Simulation summary

r2SCAN+rVV10 with HSE06 band edges gives the monolayer Bi2Se3/Pd(111) interface (remark: the sheet didn't stay whole; this method failed a lab check: a barrier's change between two contacts, against spectra) a Schottky barrier to the conduction band of -0.567 eV and a Schottky barrier to the valence band of 1.339 eV. r2SCAN+rVV10 with HSE06 band edges gives the monolayer Bi2Se3/W(110) interface (remark: the sheet didn't stay whole; this method failed a lab check: a barrier's change between two contacts, against spectra) a Schottky barrier to the conduction band of -0.528 eV.